{"formula": "R-3 Pd20Te7(10-11) on Fm-3m Ag(111)", "xc": "r2SCAN+rVV10", "W_sep [J m-2]": 2.25, "d_min (film–substrate) [Å]": 2.66, "work function difference (Pd20Te7 minus Ag) [eV]": 0.263}
{"formula": "a-Ga0.8Sr0.2O1.4 on GaN", "xc": "dielectric-dependent PBE0", "remark": "a learned potential made the glass", "calculated forbidden gap width of the dielectric [eV]": 5.16}
{"formula": "Ba4Sb2O(001)/Cu2HgSiTe4(001) interface", "xc": "r2SCAN+rVV10 with HSE06 band edges", "hole barrier from Ba4Sb2O into Cu2HgSiTe4 [eV]": -0.0481, "electron barrier from Cu2HgSiTe4 into Ba4Sb2O [eV]": 0.214}
{"formula": "Cmcm TaB(001) on R-3m RbHoSe2(10-14)", "xc": "r2SCAN+rVV10", "d_min (film–substrate) [Å]": 2.11, "interface dipole potential [eV]": 1.00}